DFT results

Q: What does r2SCAN+rVV10 give for Cu2Cd3Br8 (C2/m)?
A: The shortest Cu–Br bond length is 2.37 Å and the shortest Cd–Br bond length is 2.77 Å.

Q: What does r2SCAN+rVV10 give for Sr8NiPd2 (C2/m)?
A: The dNN(Pd–Pd) is 2.84 Å, the shortest Sr–Ni bond length is 2.86 Å and the shortest Sr–Pd bond length is 3.00 Å.

Q: What does r²SCAN give for CuSb3(PO4)6 (R3)?
A: The shortest P–O bond length is 1.49 Å, the shortest Cu–O bond length is 1.95 Å and the shortest Sb–O bond length is 1.95 Å.

Task: estimate the r2SCAN+rVV10 result for ZnSb (P-1).
Answer: shortest Zn–Sb bond length 2.62 Å

Task: estimate the r2SCAN+U result for MnSnO3 (C2/c).
Answer: shortest Sn–O bond length 1.99 Å and shortest Mn–O bond length 2.06 Å

Q: What does r²SCAN give for LaPdZn11 (C2/m)?
A: The shortest Pd–Zn bond length is 2.53 Å, the dNN(Zn–Zn) is 2.53 Å and the shortest La–Zn bond length is 3.22 Å.

Q: What does r²SCAN give for NdAuSb (P63/mmc)?
A: The shortest Au–Sb bond length is 2.81 Å, the shortest Nd–Au bond length is 3.05 Å and the shortest Nd–Sb bond length is 3.25 Å.

Task: estimate the r2SCAN+rVV10 result for C7H8Br2 (P-1).
Answer: shortest C–H bond length 1.08 Å, dNN(C–C) 1.39 Å and dNN(Br–Br) 2.36 Å

Task: estimate the r2SCAN+rVV10 result for Cm2CBr2 (P-3m1).
Answer: closest curium–carbon separation 2.60 Å and closest curium–bromine separation 2.96 Å

Q: What does r²SCAN give for Y3ScAg4 (P4/mmm)?
A: The shortest Sc–Ag bond length is 2.97 Å and the shortest Y–Ag bond length is 3.12 Å.

Q: What does r²SCAN give for Ba2CaPt9 (R-3m)?
A: The dNN(Pt–Pt) is 2.66 Å, the shortest Ca–Pt bond length is 3.18 Å and the shortest Ba–Pt bond length is 3.20 Å.

Task: estimate the r2SCAN+rVV10 result for Pt2TiS6 (C2/m).
Answer: shortest Pt–S bond length 2.37 Å and shortest Ti–S bond length 2.44 Å

Q: What does r2SCAN+rVV10 give for RbKSiSe3 (C2/m)?
A: The shortest Si–Se bond length is 2.22 Å, the shortest K–Se bond length is 3.29 Å and the shortest Rb–Se bond length is 3.36 Å.

Task: estimate the r2SCAN+rVV10 result for K2NaBiSb2 (Ibam).
Answer: shortest Bi–Sb bond length 3.11 Å, shortest Na–Sb bond length 3.20 Å and shortest K–Sb bond length 3.57 Å

Q: What does r²SCAN give for CeAm5N6 (C2/m)?
A: The shortest Ce–N bond length is 2.49 Å and the shortest Am–N bond length is 2.50 Å.

Task: estimate the r²SCAN result for Li4Lu2O5 (Cmmm).
Answer: shortest Li–O bond length 2.05 Å and shortest Lu–O bond length 2.11 Å

Task: estimate the r²SCAN result for Ba4AuZn3 (Pmm2).
Answer: dNN(Zn–Zn) 2.56 Å, shortest Au–Zn bond length 2.66 Å, shortest Ba–Zn bond length 3.40 Å and shortest Ba–Au bond length 3.42 Å

Task: estimate the r2SCAN+U result for Co3TeO8 (P63mc).
Answer: shortest Co–O bond length 1.84 Å and shortest Te–O bond length 1.90 Å

Task: estimate the r²SCAN result for TiCo4Al5 (P4/mmm).
Answer: shortest Co–Al bond length 2.45 Å and shortest Ti–Al bond length 2.83 Å

Task: estimate the r²SCAN result for Sc3Co7Ga2 (R-3m).
Answer: dNN(Co–Co) 2.38 Å, shortest Co–Ga bond length 2.43 Å, shortest Sc–Co bond length 2.80 Å and shortest Sc–Ga bond length 2.88 Å

Task: estimate the r²SCAN result for Y2Pt5B (Cm).
Answer: shortest Pt–B bond length 2.08 Å and shortest Y–Pt bond length 2.86 Å

Q: What does r2SCAN+rVV10 give for Sr2Cu2NpSe5 (C2/m)?
A: The shortest Cu–Se bond length is 2.43 Å, the shortest Np–Se bond length is 2.81 Å and the shortest Sr–Se bond length is 3.06 Å.

Q: What does r²SCAN give for Sc6IrSb2 (P-62m)?
A: The shortest Sc–Ir bond length is 2.69 Å and the shortest Sc–Sb bond length is 2.99 Å.

Q: What does r²SCAN give for RbF·H2O (Pnma)?
A: The shortest O–H bond length is 0.99 Å, the shortest H–F bond length is 1.62 Å and the shortest Rb–F bond length is 2.83 Å.

Task: estimate the r²SCAN result for Ti3Nb (Pmmn).
Answer: shortest Ti–Nb bond length 2.75 Å and dNN(Ti–Ti) 2.77 Å

Q: What does r2SCAN+rVV10 give for CrTeS (P3m1)?
A: The shortest Cr–S bond length is 2.32 Å and the shortest Cr–Te bond length is 2.78 Å.

Task: estimate the r²SCAN result for Cs2Na2BaF7 (C2/m).
Answer: shortest Na–F bond length 2.19 Å, shortest Ba–F bond length 2.64 Å and shortest Cs–F bond length 2.94 Å

Task: estimate the r²SCAN result for La2MnPt9 (P4/mmm).
Answer: shortest Mn–Pt bond length 2.74 Å, dNN(Pt–Pt) 2.74 Å and shortest La–Pt bond length 2.93 Å

Task: estimate the r2SCAN+U result for K3Fe(PO4)2 (P-3m1).
Answer: shortest P–O bond length 1.51 Å, shortest Fe–O bond length 2.02 Å and shortest K–O bond length 2.57 Å

Q: What does r²SCAN give for Zr6FeGe2 (P-62m)?
A: The shortest Zr–Fe bond length is 2.62 Å and the shortest Zr–Ge bond length is 2.87 Å.

Task: estimate the r²SCAN result for Y2Rh4InGe3 (P-4m2).
Answer: shortest Rh–Ge bond length 2.38 Å, shortest Rh–In bond length 2.61 Å and shortest Y–Rh bond length 3.15 Å

Task: estimate the r2SCAN+rVV10 result for C11H14N3O5P (P-1).
Answer: shortest H–O bond length 0.98 Å, shortest C–H bond length 1.08 Å, dNN(N–N) 1.14 Å, dNN(C–C) 1.39 Å, shortest C–O bond length 1.39 Å and shortest P–O bond length 1.48 Å